Simulation summary

Crystal, System, Functional, Remark, Result
CoCp(CO)2 adsorbed on bare hexagonal La2O3(0001), "molecular adsorbate, areal density 0.83 nm⁻²", r²SCAN+rVV10, not checked against measurements, "adsorption energy, negative when adsorption is favourable -1.15 eV"
adsorbed O3 on chd-precovered (1.3 nm⁻²) Ru(0001), "1.59 nm² cell, chd: 1,3-cyclohexadiene", RPBE//rev-vdW-DF2, "the same calculation in rev-vdW-DF2 missed its lab check on clean surfaces; includes a transfer of charge that depends on the cell, and is probably overstated; an adsorbed state may be short-lived; only a state on top of the layer, and a chemisorbed one may have been missed; it may split as it lands; the search may have missed a lower arrangement of the layer", "surface binding energy of the adsorbate, E_b (negative if bound) -0.48 eV"
Si2H6 on Si-terminated TaSi2(10-12) with 9.2 Cl atoms per nm² preadsorbed, in-plane cell area 1.53 nm², optB88-vdW//rev-vdW-DF2, the same calculation in rev-vdW-DF2 missed its lab check on clean surfaces; the surface itself rearranges; the layer rearranges into a lower form than its reference; it may split as it lands; may include a further rebuilding of the surface; the layer is metastable, "surface binding energy of the adsorbate, E_b (negative if bound) -0.39 eV"
"Ti(NMe2)4 adsorbed on GaN(0001), with NH2 on three in four of the top Ga atoms and NH3 on the rest", "molecular adsorbate, areal density 0.95 nm⁻²", HSE06-D3//r²SCAN+rVV10, not checked against measurements; the slab has an unscreened polarization field, "adsorption energy, negative when adsorption is favourable -0.74 eV"